DFT results

Cs₂GeTe₂ in Ibam | DFT-PBEsol | m_e* 1.03 mₑ
Al₆AsNP₄ in P3m1 | DFT-PBEsol | Voigt–Reuss–Hill shear modulus 37.06 GPa | VRH Young's modulus 97.81 GPa | elastic stiffness coefficient c11 134.1 GPa | elastic stiffness coefficient c12 75.87 GPa | elastic stiffness coefficient c13 51.68 GPa
Cu₂GeHgSe₂Te₂ in Amm2 | DFT (r2SCAN) | a-axis lattice constant 8.502 Å | cell parameter along the b axis 8.495 Å | lattice parameter c 11.49 Å | density ρ 6.511 g/cm^3 | average nearest-neighbor distance 2.510 Å | minimum first-shell distance around Cu 2.419 Å
Al₄AsInP₄ in I4̄, with the lattice vectors of GaAl₄P₄As | GFN1-xTB (tight binding) | compression modulus 75 GPa